Computed values

amorphous Al2O3 on amorphous InGaZnO4, Al atom (bonded to 5 O at 1.74 to 1.98 Å; 2.2 Å from the defect's centre; 2.9 Å into the amorphous Al2O3 from the interface) at an O vacancy (charge +2; 5.1 Å into the amorphous Al2O3 from the interface) in a stack by hybrid DFT (HSE06) (remark: one small model of the interface; includes a wider rearrangement of the stack) -> q_Al (IAO, ground state) 1.31 e